First-principles data

DFT (PBEsol) predicts that ScGa2Al3N6 (Cm) has an εs of 10.1.
DFT (PBE) gives LaScAs2O8 (I-4m2) an εs of 20.7.